Computed values

At the DFT (PBEsol) level, SnGeN2 in #46 shows a direction-averaged hole mass m_h (harmonic mean) of 0.573 m_e.
At the DFT (PBE) level, KNbS3 in R3m shows a direction-averaged hole mass m_h (harmonic mean) of 0.684 m_e, an elastic stiffness c11 of 77.24 GPa, an elastic stiffness c12 of 34.58 GPa, an elastic stiffness c13 of 24.71 GPa and an elastic stiffness c33 of 62.34 GPa.
According to GLLB-SC, MgCdS10 in #12 (remark: doubtful) has a direction-averaged hole mass m_h (harmonic mean) of 0.735 m_e.
According to DFT (PBEsol), a freestanding sheet of Ga6TeSe2S3 (uniaxial ε = -0.8% along the shortest lattice translation) has a direction-averaged hole mass m_h (harmonic mean) of 0.243 m_e, an E_strained − E_unstrained of 0.481 meV atom⁻¹ and a 2D uniaxial stress σ (positive in tension) of -0.554 N/m.